With LDA, we obtain for the (101) surface plane of Cr4Mo5 (I4/mmm) (spin-unpolarized) a γ_surf of 3.5 J/m2. Calculations on a Sb-for-Te substitution in AlMg2AgTe4 (I-42m) with the study of a defect (r2SCAN+rVV10, against HSE06's band edges, with one trapped carrier's self-interaction removed) yield a defect formation energy for a midgap Fermi level, minimized over the allowed atomic chemical potentials of 1.24 eV. With r2SCAN, we obtain for TaSi31 (Cm) an enthalpy of formation of 0.1 eV atom⁻¹. Calculations on IrBi17Y6O36 (P1) with r2SCAN yield an enthalpy of formation of -1.8 eV atom⁻¹. Calculations on the (301) surface plane of AgCu8 (I4/mmm) with r2SCAN yield a workfunction of 4.8 eV. Calculations on Ga2InN3 (Cmc21) with r2SCANh yield a theoretical smallest direct gap of 2.10 eV, a bandgap calculated with spin–orbit coupling (SOC) of 2.09 eV, a mass per unit volume of 6.56 g/cm^3 and an E_compound − E_competing phases of 12 meV/atom. With G0W0@r2SCAN (with r2SCAN's spin-orbit coupling added), we obtain for WZr3N6 (Ia-3) a theoretical direct QP gap (G₀W₀+SOC) of 1.67 eV and a theoretical energy difference between the lowest direct and fundamental quasiparticle gaps (G₀W₀ including spin–orbit coupling) of 0.00 eV. Calculations on the (21-30) surface plane of Fe3MnZr2 (P63/mmc) with r2SCAN yield a γ_surf of 2.4 J/m2.